Computed values

## SrGeV2O8 in C2/m
DFT-HSE06 results
computed minimum direct energy gap: 4.98 eV